| Formula | Symmetry | measured | Method | Calculated energy band gap [eV] |
|---|---|---|---|---|
| As2 Be1 Si1 | #29 | - | DD-RSH-CAM with spin-orbit coupling | 1.59 |
| LaAgOTe | P4/nmm | - | G0W0 with spin-orbit coupling | 2.46 |
| gold zirconium nitride (Au2Zr5N4) | #166 | - | r2SCAN | 0.00 |
| aluminum sulfide (Al2S3) | #167 | Al2S3 (P61): band gap 4.1 eV | r2SCAN | 2.88 |